DFT results

Al3AsInP3 (R3m), neutral vacant P site (next to 1 Al and 3 In), 32-atom cell, from the pure elements
functional: BLYP
remark: doubtful: it includes the strain energy of another functional's geometry
formation energy: 1.75 eV

GeRhTe3, neutral vacant Rh site in a sheet, 30-atom cell
functional: EV93
remark: doubtful: a missing or small moment may come from starting with too little spin, or none
work function: 4.57 eV

Yb3AgHg2Ge3 (Amm2)
functional: HSE12
calculated band gap: 0.00 eV

O4SrTe (P2/c), (010)-oriented surface, 12.1 Å film
functional: DFT-LDA
electron affinity: 3.70 eV

NbO6SnTa (Cm)
functional: WC
remark: doubtful: it includes the strain energy of another functional's geometry
formation energy: -2.44 eV/atom

rutile IrO2, Pt atom occupying an Ir lattice site, 1 in 8
functional: HSE
substitution energy: 0.99 eV

MnTiO3 (Pnma)
functional: PBEsol+U
remark: not the ground state
magnetic moment: 1.00 μB/atom

Pb5STe4 (Immm)
functional: GFN1-xTB (tight binding)
volume: 28.6 Å³/atom

Ge2MoSi2W (Amm2)
functional: PET-MAD-S 1.6 (machine-learned potential)
formation energy: -0.15 eV/atom

Mo4N5W (P-6m2)
functional: optB86b-vdW
density of states within about 0.4 eV of the Fermi level: 0.574 states/eV per atom

O11SrTa4 (P6322), Bi atom occupying a Ta lattice site (site 1 of 2), 1 in 8
functional: r²SCAN
substitution energy: 8.24 eV

ScPtNiGa (P63mc)
functional: HSE
remark: doubtful: it includes the strain energy of another functional's geometry
formation energy: -0.92 eV/atom

O8Ta2Zn3 (C2/c), Pd atom occupying a Ta lattice site, 1 in 4
functional: r²SCAN
net spin moment of the cell: 1 μB
largest spin moment on one atom: 0.409 μB

LaLi2NaP2 (P-3m1)
functional: LDA (VWN)
calculated smallest direct gap: 1.069 eV

Hf4Ni3P8 (P-4m2), Te atom occupying a P lattice site (site 3 of 4), 6.25% Te
functional: r²SCAN
lattice constant a: 3.586 Å
lattice constant c: 17.73 Å
mean distance from the doped site to its 2 nearest neighbours: 2.458 Å
change in volume per atom: 2.884 %

Cd5S3Te3Zn (Cm), Hg atom occupying a Cd lattice site (site 2 of 5), 1 in 15
functional: GGA-PBEsol
substitution energy: 0.79 eV

RuTa2 (I4/mmm), (001)-oriented surface, 4.8 Å film
functional: HISS+SOC
calculated band gap: 0.00 eV

Cu2Ti3 (I4/mmm), (110)-oriented surface, 8.7 Å film
functional: HSE
remark: doubtful: it includes the strain energy of another functional's geometry
surface energy: 1.82 J/m2

Al2BaPt (Cmcm), (001)-oriented surface, 3.7 Å film
functional: GGA-PBEsol
surface energy: 1.13 J/m2

AsBiNb2Sc2 (Cmcm)
functional: GGA-PBEsol
volume: 19.8 Å³/atom

CuY3 (P4/mmm), (110)-oriented surface, 4.9 Å film
functional: GGA-PBEsol
work function: 2.94 eV

MoS4Se2W2 (P-6m2), Cr atom occupying a Mo lattice site, 1 in 4
functional: HSE06+D3(BJ)
remark: doubtful: it includes the strain energy of another functional's geometry
substitution energy: 1.72 eV

InS (Pnnm), Bi atom occupying an In lattice site, 1 in 16
functional: HSE
calculated widest gap near the Fermi level: 0.945 eV
calculated gap between filled and empty levels: 0.945 eV
experimental value: undoped InS (orthorhombic, Pnnm): band gap = 2.07 eV (4.2 K)

O4PuSr (R-3m)
functional: GGA-PBEsol
largest spin moment on one atom: 2.000 μB